Computed values

With r²SCAN+rVV10, we obtain for a shorted capacitor of wurtzite AlN (0001) between NiSi2(110) electrodes (8 cation planes thick, fluorite-type NiSi2 strained to fit the film, abrupt single-domain model, at the interface that the polarization points away from) (remark: not checked against measurements; an electrode reconstructed) an areal density of contacts from the film's Al to the electrode's Ni of 3.6 per nm², a shortest length of contacts from the film's Al to the electrode's Ni of 2.67 Å, a mean length of contacts from the film's Al to the electrode's Ni of 2.83 Å, an areal density of contacts from the film's Al to the electrode's Si of 7.2 per nm², a shortest length of contacts from the film's Al to the electrode's Si of 2.72 Å and a mean length of contacts from the film's Al to the electrode's Si of 2.74 Å.